{"compound": "wurtzite ZnO", "space_group": "P63mc", "system": "Ag on Zn's site next to a vacancy of Zn, charge 0, spin 1/2, about Cs symmetry, nucleus: Zn with 4 O at 1.94 to 2.01 Å, 2.01 Å from the atom with the most spin, mean of 2 alike", "method": "hybrid DFT (HSE06)", "remark": "the isotropic part lacks core polarization", "isotropic ⁶⁷Zn hyperfine coupling a [MHz]": -16.6, "axial ⁶⁷Zn hyperfine coupling b (A∥ = a + 2b) [MHz]": -1.44}
{"compound": "bixbyite In2O3", "system": "F_O–Zn_In complex, charge +1, spin 1/2, on the In site with 6 O at a mean 2.19 Å, about C1 symmetry, nucleus: Zn with 5 O at 2.04 to 2.12 Å, part of the defect, 2.06 Å from the atom with the most spin", "method": "r2SCAN on HSE06 geometries", "remark": "the isotropic part lacks core polarization", "isotropic ⁶⁷Zn hyperfine coupling a [MHz]": -56.9, "axial ⁶⁷Zn hyperfine coupling b (A∥ = a + 2b) [MHz]": -7.53}